DFT results

[HSE06] 3C-SiC (F-43m), Mg on Si's site, 3C polytype, charge -1, spin 1/2, about C3v symmetry, nucleus: Mg with 4 C at 2.06 to 2.20 Å, part of the defect, 2.2 Å from the atom with the most spin (remark: the isotropic part lacks core polarization): ²⁵Mg A-tensor eigenvalue closest to zero = 0.05 MHz, ²⁵Mg principal hyperfine coupling constant of intermediate magnitude = 9.96 MHz, largest-magnitude ²⁵Mg A-tensor eigenvalue = 9.96 MHz
[HSE06] MgO, Al on the Mg site paired with the Mg vacancy, charge +1, spin 1, about C2v symmetry, nucleus: Mg with 6 O at 2.04 to 2.15 Å, 2.15 Å from the atom with the most spin, mean of 4 alike (remark: the isotropic part lacks core polarization): ²⁵Mg A-tensor eigenvalue closest to zero = 0.93 MHz, ²⁵Mg principal hyperfine coupling constant of intermediate magnitude = 1.23 MHz, largest-magnitude ²⁵Mg A-tensor eigenvalue = 1.29 MHz